First-principles data

CaSn₂ in R3̄m, #166 / r²SCAN / density of states within about 0.2 eV of the Fermi level: 0.174 states/eV per atom / mean Fermi velocity: 4.482 10⁵ m/s
HfWMn₄ in P3̄m1, #164 / GGA-PBEsol (remark: without LO-TO splitting) / top optical phonon: 323 cm-1